Simulation summary

## InMe3 adsorbed on β-Si3N4(0001) with 6.0 NH2 and 6.0 NH per nm², undissociated, 0.67 molecules/nm²
RPA@PBEsol//r2SCAN+rVV10 results
remark: not checked against measurements
adsorption energy, defined as E(adsorbate/surface) − E(surface) − E(free adsorbate): -0.88 eV

## BuPO3H2 adsorbed on amorphous SiO2 with 2.1 OSiMe3 and 2.1 OH per nm², undissociated, 0.69 molecules/nm²
ωB97M-V//r2SCAN+rVV10 results
remark: not checked against measurements; one small patch, and a learned potential made the glass; the surface is metastable, as it has a lower form
adsorption energy, defined as E(adsorbate/surface) − E(surface) − E(free adsorbate): -1.46 eV

## CH₃ on Si₀.₅Ge₀.₅(100)-(2×1):H, one H on every dimer atom, undissociated, 0.82 molecules/nm²
RPBE-D3//r2SCAN+rVV10 results
remark: not checked against measurements; one random arrangement of the alloy; at best metastable, as a reacted form is lower in r2SCAN+rVV10; a bond of the surface opens
adsorption energy, defined as E(adsorbate/surface) − E(surface) − E(free adsorbate): -1.30 eV

## HBr on unpassivated In₀.₅Ga₀.₅As(110), undissociated, 0.69 molecules/nm²
ωB97M-V//r2SCAN+rVV10 results
remark: the same calculation in r2SCAN+rVV10 missed its lab check; the alloy is an ordered stand-in; at best metastable, as a reacted form is lower in r2SCAN+rVV10
adsorption energy, defined as E(adsorbate/surface) − E(surface) − E(free adsorbate): -0.45 eV

## cyclo-CH₂CH₂CH₂CH₂CH₂CH₂ adsorption structure on Ir(111)
r2SCAN+rVV10//rev-vdW-DF2 results
remark: the same calculation in rev-vdW-DF2 missed its lab check
energy of adsorption (negative = exothermic): -0.91 eV
ΔE_f [CH₄(g)/H₂(g) reference]: 3.43 eV

## C₂H₄ adsorbed on an amorphous Al₂O₃ surface carrying 7.2 F per nm², undissociated, 0.90 molecules/nm²
HSE06-D3//r2SCAN+rVV10 results
remark: not checked against measurements; one small patch, and a learned potential made the glass; the surface is metastable, as it has a lower form
adsorption energy, defined as E(adsorbate/surface) − E(surface) − E(free adsorbate): -0.76 eV

## AlMe3 adsorbed on Ru(0001), with a full layer of H in fcc hollows, undissociated, 0.99 molecules/nm²
r2SCAN+rVV10 results
remark: not checked against measurements; counts from the monomer, though the vapour can be largely dimers
adsorption energy, defined as E(adsorbate/surface) − E(surface) − E(free adsorbate): -0.61 eV

## HfBr4 adsorbed on diamond(100)-(2×1), with one H on each dimer atom, coverage 0.99 per nm², intact
HSE06-D3//r2SCAN+rVV10 results
remark: not checked against measurements
adsorption energy, defined as E(adsorbate/surface) − E(surface) − E(free adsorbate): -0.59 eV

## AlMe2Cl adsorbed on Si(110), with one H on each top Si atom, coverage 0.80 per nm², intact
ωB97M-V//r2SCAN+rVV10 results
remark: not checked against measurements; counts from the monomer, though the vapour can be largely dimers
adsorption energy, defined as E(adsorbate/surface) − E(surface) − E(free adsorbate): -0.54 eV

## tricarbonyl(1,3-cyclohexadiene)ruthenium adsorbed on hydroxylated monoclinic HfO2(-111), with 2.3 terminal OH and 2.3 bridging OH per nm², undissociated, 0.76 molecules/nm²
rev-vdW-DF2//r2SCAN+rVV10 results
remark: not checked against measurements
adsorption energy, defined as E(adsorbate/surface) − E(surface) − E(free adsorbate): -0.75 eV

## HCl adsorbed on fluorinated bixbyite Y₂O₃(111) with 9.3 F per nm², undissociated, 0.52 molecules/nm²
ωB97M-V//r2SCAN+rVV10 results
remark: not checked against measurements; one of several forms of this termination; at best metastable, as a reacted form is lower in r2SCAN+rVV10; a bond of the surface opens
adsorption energy, defined as E(adsorbate/surface) − E(surface) − E(free adsorbate): -0.43 eV

## SiF₂I₂ adsorbed on Si-terminated MnP-type RhSi(011) (axes b < a < c)
rev-vdW-DF2 results
remark: this method missed its lab check
energy of adsorption (negative = exothermic): -0.70 eV
formation energy ΔE_f with respect to gaseous HF, SiH₄, HI and H₂: -4.46 eV

## MoO2I2 adsorbed on Mo(321) precovered with 5.4 Al per nm², 1.11 nm² cell
RPBE//rev-vdW-DF2 results
remark: the same calculation in rev-vdW-DF2 missed its lab check on clean surfaces; it may split as it lands
energy of adsorption (negative = exothermic): -3.58 eV
adsorption energy relative to that on the clean surface (positive = destabilized): 1.23 eV

## N2H4 adsorbed on bare TiN(100), coverage 0.86 per nm², intact
rev-vdW-DF2 results
remark: the same calculation in r2SCAN+rVV10 missed its lab check; the program warned about an electronic state
adsorption energy, defined as E(adsorbate/surface) − E(surface) − E(free adsorbate): -1.10 eV

## tBuOH adsorbed on bare W(110), undissociated, 0.88 molecules/nm²
vdW-DF2 results
remark: the same calculation in r2SCAN+rVV10 missed its lab check
adsorption energy, defined as E(adsorbate/surface) − E(surface) − E(free adsorbate): -0.76 eV

## CH₄ adsorbed on the Co/Si-terminated CoSi₂(110) surface
rev-vdW-DF2 results
remark: this method missed its lab check
energy of adsorption (negative = exothermic): -0.14 eV